First-principles data

W2NbVO8 (Cmm2) by PBE => density of states within about 0.4 eV of the Fermi energy 0.364 states/eV per atom, spin polarization ratio near the Fermi energy 2.39 %